| compound | system | method | remark | result |
|---|---|---|---|---|
| MoO2Cl2* → MoO2Cl* + Cl* on Mo(110) precovered with 10.7 O/nm² | slab area 1.12 × 10⁻¹⁴ cm² per cell | RPBE//rev-vdW-DF2 | the layer has a lower arrangement that the search missed; the barrier may be far too high, as the path may not begin at the reactant's lowest pose; the layer rearranges into a higher form than its reference, and a lower one may exist; no saddle was found on the path | barrier along the proposed path, relative to the gas-phase reactant 0.61 eV; change in peak energy of the proposed reaction pathway from the clean surface, both referenced to the gas phase 3.01 eV |
| the reaction HCl* → Cl* + H* on Ru(0001) | - | RPBE//rev-vdW-DF2 | no saddle was found on the path; the top lies below the separated reactants or products | barrier along the proposed path, relative to the gas-phase reactant 0.04 eV |